HSE06 on r2SCAN geometries gives a Ga atom (with a share of the trapped electrons; neighbours O at 1.91, 1.92 and 1.92 Å; nearest metal Zn at 2.51 Å; 1.6 Å from the defect) at an O vacancy (charge 0; the missing O was bonded to 1 Ga and 3 Zn; nearest metals Ga at 1.6 Å, Zn at 1.7 Å, Zn at 2.5 Å, Zn at 2.6 Å and Zn at 3.7 Å) in amorphous InGaZnO4 of low density (5.24 g/cm³) (remark: such values missed their lab check; a learned potential made the glass) a ⁷¹Ga C_Q of -26.2 MHz and a quadrupolar asymmetry of 0.56.